Calculated properties

DFT-HSE06 run on Hf2TiS5Se, two-dimensional (2D) nanosheet finished: calculated widest gap near the Fermi level = 1.354 eV, calculated gap between filled and empty levels = 1.354 eV
DSH run on trigonal Ba3Mg2Cu2Sb4 in #164, Sr incorporated on the Ba sublattice (12-fold site), 1 in 12 finished: calculated widest gap near the Fermi level = 0.772 eV, calculated gap between filled and empty levels = 0.772 eV